Simulation summary

Formula  Case  Method  Remark  Stable charge state across the a-In<sub>3</sub>GaZn<sub>2</sub>O<sub>8</sub> band gap [e]
oxygen-vacancy–hydrogen complex near the interface of an amorphous Al<sub>2</sub>O<sub>3</sub> film on amorphous In<sub>3</sub>GaZn<sub>2</sub>O<sub>8</sub>  at a depth of 6.7 Å in amorphous In<sub>3</sub>GaZn<sub>2</sub>O<sub>8</sub> from interface 2  DFT (r2SCAN)  one site in one model; shallow levels aren't counted; the passivant doesn't stay bonded at the defect; includes a wider rearrangement of the stack  3